Task: estimate the PBEsol result for the band of the umbrella of CH3 bonded to Al (3 modes per cell) at the reacting site after the step O-SiMe3* + [AlMe2(OiPr)]2 → O-Al2Me3(OiPr)2* + SiMe4 (earlier: SiMe3(NMe2) binds at O-H and loses NMe2 as HNMe2) on α-cristobalite SiO$_{2}$(101) surface with 4.9 single silanol groups per nm² (computational cell 1.6 nm² in area) (remark: not checked against measurements; the product may have lower forms; rough, from few k-points).
Answer: in-plane infrared intensity I$_{x}$ + I$_{y}$ per cell 100 km/mol

Q: What does HSE06 give for C on O's site next to La on Hf's site in monoclinic HfO2 [P21/c] (charge +2, spin 1/2, on the O site with 3 Hf at a mean 2.08 Å, about C1 symmetry, nucleus: O with 1 C at 1.42 Å and 3 Hf at 2.21 to 2.34 Å, 1.42 Å from the atom with the most spin)?
A: The oxygen-17 hyperfine interaction tensor eigenvalue closest to zero is 1.36 MHz, the principal component of A(¹⁷O) with the second-largest magnitude is 3.06 MHz, the principal component of A(¹⁷O) with the largest absolute value is -39.6 MHz and the core correction A$_{1c}$ to the ¹⁷O Fermi-contact hyperfine coupling is 9.81 MHz.

Q: What does HSE06 give for the Ga$_{Zn}$-Vac$_{In}$ associate in IGZO [P2/m] (cation-ordered structure, In site coordinated by 6 O, average distance 2.19 Å, total magnetic moment 1 μB for q = +1 and 2 μB for q = 0, metastable configuration for q = +1) (remark: may be a broken-symmetry spin state; one charge is never the lowest (negative U); the same atoms are lower as another defect; the carrier changes its orbital on the way; from an extrapolated curve; such barriers missed their lab check, and real ones can be far lower)?
A: The Marcus barrier for hole capture in charge state 0 is 0.09 eV.